{"compound": "tetragonal FeBiO₃", "system": "+1.2% uniaxial strain along [110]", "method": "rev-vdW-DF2", "net magnetic moment μ [μ_B/atom]": 0.00, "measured": "FeBiO3 (perovskite): saturation moment per atom = 0.01 μB (in a saturating field, 5 K, weak ferromagnetism of canted antiferromagnet, epitaxial film, SQUID magnetometry)"}
{"compound": "Hf2Al2C3", "space_group": "C2/m", "method": "vdW-DF3-opt1", "remark": "doubtful: it includes the strain energy of another functional's geometry", "ΔHf [eV per atom]": -0.45}
{"compound": "Be₄CdS₂Se₃", "space_group": "Imm2", "method": "DFT-PBEsol", "mean atomic volume [Å3/atom]": 17.6}
{"compound": "NbC₂", "space_group": "P6/mmm", "system": "on the lattice of NbB2", "method": "DFT-HSE06", "calculated band gap [eV]": 0.00}
{"compound": "Mg3Cd2ZnTe6", "space_group": "P-4m2", "system": "+1.5% uniaxial strain along [001], other dimensions held", "method": "HSE12s", "calculated band gap [eV]": 2.33}
{"compound": "CuAgCa₂S₂F₂", "space_group": "P4̄m2", "method": "DFT-r2SCAN", "electron effective mass [m_0]": 0.38}
{"compound": "FeNi5", "space_group": "P4/mmm", "system": "+3% biaxial strain in the (001) plane, other dimensions held", "method": "HSEsol", "calculated band gap [eV]": 0.00}
{"compound": "RaMoF6", "space_group": "R-3m", "system": "-2% biaxial strain in the (11-20) plane", "method": "DFT-PBEsol", "mean atomic volume [Å3/atom]": 15.1}
{"compound": "In₆PAs₅", "space_group": "C222", "method": "DFT-r2SCAN", "remark": "doubtful: the gap is so narrow that the bands may be inverted", "electron effective mass [m_0]": 0.02}
{"compound": "BeLiNaGeSe₄", "space_group": "I4̄", "system": "-1% uniaxial strain along [001]", "method": "DFT-HSE06", "electron effective mass [m_0]": 0.66}
{"compound": "TaInO₄", "space_group": "Cmcm", "method": "DFT-HSE06", "lattice parameter a [angstrom]": 5.985, "b-axis length [angstrom]": 8.933, "cell parameter along the c axis [angstrom]": 6.712, "calculated density [g/cc]": 6.659, "⟨dNN⟩ [angstrom]": 1.883, "shortest Ta–X distance (X in the first shell) [angstrom]": 1.802}
{"compound": "In₉Ir₂Sr", "space_group": "P6/mmm", "method": "MACE-MPA-0 (machine-learned potential)", "mean atomic volume [Å3/atom]": 24.9}
{"compound": "Hf3Ta3Si4", "space_group": "Amm2", "system": "+1% uniaxial strain along [100]", "method": "DFT-r2SCAN", "distance from Ta to its farthest first-shell neighbor [angstrom]": 2.738, "mean transverse normal strain [%]": -0.252}
{"compound": "Mn₃CaSiGe₃O₁₂", "space_group": "R3̄", "method": "PET-OMat-S (machine-learned potential)", "remark": "not the ground state", "compression modulus [GPa]": 188}
{"compound": "MnFe3Si4", "space_group": "R3", "system": "+0.8% biaxial strain in the (0001) plane", "method": "DFT-PBEsol", "remark": "doubtful: the smearing may have much effect on the result", "net magnetic moment μ [μ_B/atom]": 0.12}
{"compound": "Ga₄CaO₇", "space_group": "C2/c", "system": "+1.5% uniaxial strain along [010], other dimensions held", "method": "DFT-HSE06", "calculated band gap [eV]": 4.34}